Calculated properties

Crystal; Space group; Functional; Result
Co1 Ti9 W4; P6₃/mmc, no. 194; r2SCAN meta-GGA; formation energy -0.02 eV per atom
Au5 Mn1 Zn4; P4/mmm, no. 123; r2SCAN meta-GGA; "sizes of spin moments (with spin-orbit coupling, Mn) 4.20 μB; net spin moment (with spin-orbit coupling) 4.38 μB per formula unit"